DFT results

## Pd3AuSn2 (P-3m1), neutral Au vacancy, 36-atom cell, from the pure elements
revPBE results
remark: doubtful: it includes the strain energy of another functional's geometry
formation energy E_f: 0.30 eV

## (001) orthorhombic calcium chloride surface (Pnnm, No. 58), 6.2 Å thick film
rSCAN results
computed lowest direct band-gap energy E_dir: 5.464 eV
lab value: bulk CaCl2 (Pnnm): band gap 10.5 eV (single crystal, XPS and quantum yield)